Calculated properties

[r2SCAN+rVV10] amorphous silicon yttrium aluminum oxynitride (Y/(Si+Y+Al) = 0.3, Al/(Si+Y+Al) = 0.11, N/(N+O) = 0.34) (remark: a learned potential made the glass): mass density = 3.636 g/cm3, modulus of elasticity in tension = 123 GPa, average number of nearest neighbors per cation = 4.75, average bond length = 1.971 Å, formation energy = -2.57 eV/atom
[r2SCAN+rVV10] amorphous silicon zirconium boron oxynitride (Zr/(Si+Zr+B) = 0.23, B/(Si+Zr+B) = 0.21, N/(N+O) = 0.4) (remark: a learned potential made the glass): mass density = 3.255 g/cm3, modulus of elasticity in tension = 113 GPa, average number of nearest neighbors per cation = 4.15, average bond length = 1.783 Å, formation energy = -2.20 eV/atom
[r2SCAN+rVV10] a-Ge0.24Sb0.2Se0.56 (remark: a learned potential made the glass): mass density = 4.837 g/cm3, modulus of elasticity in tension = 20.8 GPa, CN_avg = 2.71, average bond length = 2.518 Å, formation energy = -0.160 eV/atom
[DFT-r2SCAN] amorphous W0.63B0.37 alloy (remark: a learned potential made the glass): mass density = 15.99 g/cm3, CN_avg = 11.5, average bond length = 2.603 Å, formation energy = 0.0417 eV/atom
[r2SCAN+rVV10] a-Si0.62Zn0.22Al0.16O1.7 (remark: a learned potential made the glass): mass density = 2.863 g/cm3, modulus of elasticity in tension = 72.6 GPa, average number of nearest neighbors per cation = 4.03, average bond length = 1.725 Å, formation energy = -2.76 eV/atom
[r2SCAN+rVV10] a-Ta0.35Ti0.26Bi0.22La0.17O1.98 (remark: a learned potential made the glass): mass density = 7.062 g/cm3, modulus of elasticity in tension = 88.5 GPa, average number of nearest neighbors per cation = 6.01, average bond length = 2.162 Å, formation energy = -2.94 eV/atom
[r2SCAN+rVV10] amorphous silicon oxynitride (N/(N+O) = 0.33) (remark: a learned potential made the glass): mass density = 2.479 g/cm3, modulus of elasticity in tension = 117 GPa, average number of nearest neighbors per cation = 4.00, average bond length = 1.671 Å, formation energy = -2.22 eV/atom
[r2SCAN+rVV10] a-La0.6Hf0.4O1.7 (remark: a learned potential made the glass): mass density = 7.320 g/cm3, modulus of elasticity in tension = 92.4 GPa, average number of nearest neighbors per cation = 6.42, average bond length = 2.340 Å, formation energy = -3.74 eV/atom
[r2SCAN+rVV10] a-Ti0.51Pb0.49O1.51 (remark: a learned potential made the glass): mass density = 6.557 g/cm3, modulus of elasticity in tension = 57.6 GPa, average number of nearest neighbors per cation = 5.34, average bond length = 2.197 Å, formation energy = -2.52 eV/atom
[a learned potential] a-Al0.5La0.36Si0.14O1.57: mass density = 4.262 g/cm3, atom density = 71.30 atoms/nm³, coordination number averaged over all cations = 5.221
[r2SCAN+rVV10] a-Ge0.2As0.48Te0.17S0.15 (remark: a learned potential made the glass): mass density = 4.660 g/cm3, modulus of elasticity in tension = 27.8 GPa, CN_avg = 2.90, average bond length = 2.483 Å, formation energy = 0.0249 eV/atom
[r2SCAN+rVV10] a-Hf0.79Al0.21O1.9 (remark: a learned potential made the glass): mass density = 8.353 g/cm3, modulus of elasticity in tension = 150 GPa, average number of nearest neighbors per cation = 6.02, average bond length = 2.061 Å, formation energy = -3.62 eV/atom
[DFT-r2SCAN] amorphous Zr64Y20Si16 (remark: a learned potential made the glass): mass density = 5.705 g/cm3, CN_avg = 12.1, average bond length = 3.214 Å, formation energy = -0.176 eV/atom
[r2SCAN+rVV10] amorphous Ta73Ti27 oxide (remark: a learned potential made the glass): mass density = 6.791 g/cm3, modulus of elasticity in tension = 98.9 GPa, average number of nearest neighbors per cation = 5.60, average bond length = 1.949 Å, formation energy = -3.09 eV/atom
[r2SCAN+rVV10] a-Ga0.54In0.46Ox (remark: a learned potential made the glass): mass density = 6.064 g/cm3, modulus of elasticity in tension = 109 GPa, average number of nearest neighbors per cation = 5.05, average bond length = 2.023 Å, formation energy = -1.90 eV/atom
[r2SCAN+rVV10] amorphous hafnium lutetium oxynitride (Lu/(Hf+Lu) = 0.16, N/(N+O) = 0.5) (remark: a learned potential made the glass): mass density = 10.18 g/cm3, modulus of elasticity in tension = 159 GPa, average number of nearest neighbors per cation = 5.90, average bond length = 2.161 Å, formation energy = -2.71 eV/atom
[r2SCAN+rVV10] a-Ge0.36Te0.27Se0.37 (remark: a learned potential made the glass): mass density = 4.760 g/cm3, modulus of elasticity in tension = 19.7 GPa, CN_avg = 2.74, average bond length = 2.501 Å, formation energy = -0.0879 eV/atom
[r2SCAN+rVV10] amorphous Ta86Si14 oxide (remark: a learned potential made the glass): mass density = 6.835 g/cm3, modulus of elasticity in tension = 90.8 GPa, average number of nearest neighbors per cation = 5.39, average bond length = 1.921 Å, formation energy = -3.01 eV/atom
[DFT-r2SCAN] amorphous W50B40Si10 (remark: a learned potential made the glass): mass density = 13.89 g/cm3, CN_avg = 10.6, average bond length = 2.537 Å, formation energy = 0.0460 eV/atom
[r2SCAN+rVV10] a-Ge0.28Se0.72 (remark: a learned potential made the glass): mass density = 4.188 g/cm3, modulus of elasticity in tension = 14.6 GPa, CN_avg = 2.56, average bond length = 2.378 Å, formation energy = -0.169 eV/atom
[r2SCAN+rVV10] amorphous Si55Al45 oxynitride with 48% N (remark: a learned potential made the glass): mass density = 2.945 g/cm3, modulus of elasticity in tension = 177 GPa, average number of nearest neighbors per cation = 4.13, average bond length = 1.766 Å, formation energy = -2.09 eV/atom
[r2SCAN+rVV10] amorphous Zn65In25Ga10 oxide (remark: a learned potential made the glass): mass density = 5.945 g/cm3, modulus of elasticity in tension = 104 GPa, average number of nearest neighbors per cation = 4.53, average bond length = 2.031 Å, formation energy = -1.65 eV/atom
[r2SCAN+rVV10] a-Ge–Sb–Se (20 at.% Ge, 50 at.% Sb and 30 at.% Se) (remark: a learned potential made the glass): mass density = 5.537 g/cm3, modulus of elasticity in tension = 30.1 GPa, CN_avg = 3.00, average bond length = 2.697 Å, formation energy = -0.00333 eV/atom
[r2SCAN+rVV10] a-As0.07Sb0.4Se0.22S0.31 (remark: a learned potential made the glass): mass density = 4.695 g/cm3, modulus of elasticity in tension = 21.2 GPa, CN_avg = 2.54, average bond length = 2.571 Å, formation energy = -0.154 eV/atom
[r2SCAN+rVV10] amorphous Ta55Nb45 oxide (remark: a learned potential made the glass): mass density = 5.713 g/cm3, modulus of elasticity in tension = 71.9 GPa, average number of nearest neighbors per cation = 5.55, average bond length = 1.954 Å, formation energy = -2.93 eV/atom
[DFT-r2SCAN] amorphous Ni0.53Co0.3B0.17 alloy (remark: a learned potential made the glass): mass density = 8.475 g/cm3, CN_avg = 11.9, average bond length = 2.393 Å, formation energy = 0.0230 eV/atom
[r2SCAN+rVV10] a-Ge0.26Te0.45S0.29 (remark: a learned potential made the glass): mass density = 4.496 g/cm3, modulus of elasticity in tension = 20.3 GPa, CN_avg = 2.58, average bond length = 2.493 Å, formation energy = -0.0867 eV/atom
[r2SCAN+rVV10] a-Sb0.38Te0.62 (remark: a learned potential made the glass): mass density = 5.920 g/cm3, modulus of elasticity in tension = 21.8 GPa, CN_avg = 2.63, average bond length = 2.904 Å, formation energy = 0.00246 eV/atom
[r2SCAN+rVV10] amorphous silicon boron oxynitride (B/(Si+B) = 0.45, N/(N+O) = 0.1) (remark: a learned potential made the glass): mass density = 2.097 g/cm3, modulus of elasticity in tension = 50.5 GPa, average number of nearest neighbors per cation = 3.51, average bond length = 1.537 Å, formation energy = -2.56 eV/atom
[r2SCAN+rVV10] a-La0.5Ta0.19Hf0.17Bi0.14O1.775 (remark: a learned potential made the glass): mass density = 7.530 g/cm3, modulus of elasticity in tension = 82.9 GPa, average number of nearest neighbors per cation = 6.39, average bond length = 2.314 Å, formation energy = -3.33 eV/atom
[r2SCAN+rVV10] amorphous Al32La31Si25Zr12 oxide (remark: a learned potential made the glass): mass density = 4.413 g/cm3, modulus of elasticity in tension = 90.9 GPa, average number of nearest neighbors per cation = 5.33, average bond length = 2.099 Å, formation energy = -3.41 eV/atom
[r2SCAN+rVV10] amorphous Ge47Si23Se30 (remark: a learned potential made the glass): mass density = 4.330 g/cm3, modulus of elasticity in tension = 56.7 GPa, CN_avg = 3.40, average bond length = 2.419 Å, formation energy = -0.0262 eV/atom